DFT results

We ran GFN1-xTB (tight binding) on h-BN (P63/mmc) (+0.8% uniaxial strain along [11-20]) and found that its E_strain is 1.396 meV atom⁻¹ and its applied uniaxial stress (σ > 0 for tension) is 6.086 GPa.

We ran PET-OMAD-S (machine-learned potential) on ordered Sn0.5Ge0.25Si0.25 (Pmm2) (-0.75% biaxial strain in the (100) plane) and found that its E_strain is 0.976 meV atom⁻¹ and its direction-averaged in-plane stress σip (positive for tension) is -0.739 GPa.

When 4H-SiC (+1.2% biaxial strain in the (0001) plane) is calculated with PET-OMAD-S (machine-learned potential), the E_strain is 5.214 meV atom⁻¹ and the direction-averaged in-plane stress σip (positive for tension) is 6.575 GPa.

We ran PET-OMat-S (machine-learned potential) on Ba2AlTaO6 (P4/mmm) (+1% biaxial strain in the (100) plane) and found that its E_strain is 2.249 meV atom⁻¹ and its direction-averaged in-plane stress σip (positive for tension) is 2.654 GPa.

We ran PET-OMAD-S (machine-learned potential) on MnP-type PdSi (Pnma) (-1.5% biaxial strain in the (001) plane) and found that its E_strain is 4.258 meV atom⁻¹ and its direction-averaged in-plane stress σip (positive for tension) is -3.149 GPa.

When ordered WS1.5Te0.5 (Pmc21) (-2.4% uniaxial strain along [100]) is calculated with PET-OMat-S+D3(BJ) (machine-learned potential), the E_strain is 6.964 meV atom⁻¹ and the applied uniaxial stress (σ > 0 for tension) is -4.834 GPa.

We ran SevenNet-l3i5 (machine-learned potential) on AlMoCo6 (P-6m2) (+1.6% biaxial strain in the (11-20) plane) and found that its E_strain is 5.071 meV atom⁻¹ and its direction-averaged in-plane stress σip (positive for tension) is 4.504 GPa.

We ran r2SCAN on Si2C3 (I-4m2) (-2.4% uniaxial strain along [001]) and found that its E_strain is 7.587 meV atom⁻¹ and its applied uniaxial stress (σ > 0 for tension) is -10.50 GPa.

We ran PET-OMAD-S+D3(BJ) (machine-learned potential) on SeO2 (Pmc21) (+1% biaxial strain in the (001) plane) and found that its E_strain is 0.710 meV atom⁻¹ and its direction-averaged in-plane stress σip (positive for tension) is 0.827 GPa.

We ran PET-OMAD-S (machine-learned potential) on alpha-CsSnI3 (Pm-3m) (+0.8% uniaxial strain along [001]) and found that its E_strain is 0.366 meV atom⁻¹ and its applied uniaxial stress (σ > 0 for tension) is 0.305 GPa.

We ran r2SCAN+D4 on CuHFCl (R3m) (+2% biaxial strain in the (0001) plane) and found that its E_strain is 3.925 meV atom⁻¹ and its direction-averaged in-plane stress σip (positive for tension) is 1.820 GPa.

We ran TPSS on Pb6O (P-31c) (-3% biaxial strain in the (0001) plane) (remark: doubtful) and found that its E_strain is 9.685 meV atom⁻¹.

We ran PBE+D3 on In2GaP2As (Imm2) (+1.5% biaxial strain in the (001) plane, other dimensions held) and found that its E_strain is 4.936 meV atom⁻¹ and its direction-averaged in-plane stress σip (positive for tension) is 1.945 GPa.

When Hf2ZrNbO8 (P-4m2) (+0.5% biaxial strain in the (110) plane) is calculated with PET-OMAD-S (machine-learned potential), the E_strain is 0.700 meV atom⁻¹ and the direction-averaged in-plane stress σip (positive for tension) is 2.047 GPa.

When NaH (Fm-3m) (+2% biaxial strain in the (001) plane) is calculated with PET-OMat-S (machine-learned potential), the E_strain is 1.771 meV atom⁻¹ and the direction-averaged in-plane stress σip (positive for tension) is 0.950 GPa.

When ordered Ge1.5Si1.5N4 (P-6) (-2% biaxial strain in the (0001) plane) is calculated with SevenNet-l3i5 (machine-learned potential), the E_strain is 12.46 meV atom⁻¹ and the direction-averaged in-plane stress σip (positive for tension) is -8.778 GPa.

We ran PET-OMAD-S (machine-learned potential) on TiTaNbRu3 (Amm2) (-3.6% biaxial strain in the (010) plane, other dimensions held) and found that its E_strain is 69.97 meV atom⁻¹ and its direction-averaged in-plane stress σip (positive for tension) is -22.82 GPa.

When ordered In0.4Ga0.6As (Imm2) (-0.8% biaxial strain in the (001) plane) is calculated with r2SCAN, the E_strain is 1.041 meV atom⁻¹ and the direction-averaged in-plane stress σip (positive for tension) is -0.814 GPa.

We ran PET-OMAD-S (machine-learned potential) on an atomically thin sheet of SnPtS4 (+2% uniaxial strain along a shortest lattice vector) and found that its E_strain is 3.143 meV atom⁻¹ and its uniaxial stress (tension positive) is 1.338 N/m.

We ran MACE-MPA-0 (machine-learned potential) on SrAg4PbO4 (C2) (+3% biaxial strain in the (010) plane) and found that its E_strain is 8.028 meV atom⁻¹ and its direction-averaged in-plane stress σip (positive for tension) is 2.265 GPa.

We ran vdW-DF-cx on MgZn2O3 (P3m1) (-0.75% biaxial strain in the (0001) plane) and found that its E_strain is 1.179 meV atom⁻¹ and its direction-averaged in-plane stress σip (positive for tension) is -2.080 GPa.

We ran PBE on Na2LiCo3O6 (C2/m) (-3% biaxial strain in the (001) plane) and found that its E_strain is 14.30 meV atom⁻¹ and its direction-averaged in-plane stress σip (positive for tension) is -8.364 GPa.

We ran CHGNet 0.3.0 (machine-learned potential) on PtSnS (P213) (+3.38% shear strain between [110] and [001]) and found that its E_strain is -0.725 meV atom⁻¹ and its shearing stress (τ) is -0.014 GPa.

When Cu4OS (P-43m) (+1% uniaxial strain along [111]) is calculated with PBE, the E_strain is 0.119 meV atom⁻¹.

We ran SevenNet-0 (machine-learned potential) on CrNiTe2 (P-3m1) (+1.5% uniaxial strain along [11-20]) and found that its E_strain is -0.869 meV atom⁻¹ and its applied uniaxial stress (σ > 0 for tension) is -0.412 GPa.

We ran PET-OMat-S (machine-learned potential) on ordered Hf0.25Zr0.75O2 (I-42m) (+1% uniaxial strain along [110]) and found that its E_strain is 0.763 meV atom⁻¹ and its applied uniaxial stress (σ > 0 for tension) is 2.139 GPa.

We ran PBEsol on Cs2Tl2Br3Cl3 (Fmm2) (-0.8% uniaxial strain along [010]) and found that its E_strain is 0.291 meV atom⁻¹ and its applied uniaxial stress (σ > 0 for tension) is -0.287 GPa.

When Ga3As2Sb (P3m1) (+2% biaxial strain in the (0001) plane) is calculated with PBE, the E_strain is 7.074 meV atom⁻¹ and the direction-averaged in-plane stress σip (positive for tension) is 2.249 GPa.

When Sn5Si7 (P3m1) (-0.8% biaxial strain in the (10-10) plane) is calculated with LDA, the E_strain is 1.484 meV atom⁻¹ and the direction-averaged in-plane stress σip (positive for tension) is -1.111 GPa.

We ran PBE on cubic perovskite KZnF3 (-2.25% uniaxial strain along [001]) and found that its E_strain is 2.438 meV atom⁻¹ and its applied uniaxial stress (σ > 0 for tension) is -2.359 GPa.

When Mg10GeBi (C2) (+0.8% biaxial strain in the (001) plane) is calculated with LDA (remark: doubtful), the E_strain is 0.714 meV atom⁻¹.

We ran GFN1-xTB (tight binding) on ordered In0.75Ga0.25P0.25As0.75 (R3m) (-3% uniaxial strain along [11-20]) and found that its E_strain is 4.031 meV atom⁻¹ and its applied uniaxial stress (σ > 0 for tension) is -1.694 GPa.